{"formula": "film of CaHCl(001) on CuGaSe2(110)", "xc": "r²SCAN+rVV10", "work of separation per unit area [J/m²]": 0.240, "shortest interatomic distance across the interface [Å]": 2.92, "interfacial dipole [eV]": -0.202}
{"formula": "film of YPd3(111) on WC(11-20)", "xc": "r²SCAN+rVV10", "work of separation per unit area [J/m²]": 4.25, "shortest interatomic distance across the interface [Å]": 2.30, "work function difference (YPd3 minus WC) [eV]": -0.668}
{"formula": "film of NbRuSb(110) on CdF2(110)", "xc": "r²SCAN+rVV10", "work of separation per unit area [J/m²]": 1.42, "shortest interatomic distance across the interface [Å]": 1.91, "interfacial dipole [eV]": 0.307}
{"formula": "film of SiO2(001) [P41212] on B(01-12), lattice match 2", "xc": "r²SCAN+rVV10", "work of separation per unit area [J/m²]": 3.85, "shortest interatomic distance across the interface [Å]": 1.40, "interfacial dipole [eV]": 2.08}
{"formula": "film of Ho2O2Se(0001) on SnSe2(0001)", "xc": "r²SCAN+rVV10", "work of separation per unit area [J/m²]": 0.522, "shortest interatomic distance across the interface [Å]": 3.14, "interfacial dipole [eV]": -0.514}
{"formula": "film of YNi2(100) on NiGe(001)", "xc": "r²SCAN+rVV10", "work of separation per unit area [J/m²]": 3.46, "shortest interatomic distance across the interface [Å]": 2.23, "work function difference (YNi2 minus NiGe) [eV]": -1.77}
{"formula": "film of MnBi(10-10) on CuS2(110)", "xc": "r²SCAN+rVV10", "work of separation per unit area [J/m²]": 1.74, "shortest interatomic distance across the interface [Å]": 2.25, "work function difference (MnBi minus CuS2) [eV]": -1.02}
{"formula": "film of ScAl3(111) on Ca2SiO4(010), lattice match 2", "xc": "r²SCAN+rVV10", "remark": "this method failed a lab check: work of separation", "work of separation per unit area [J/m²]": 1.03}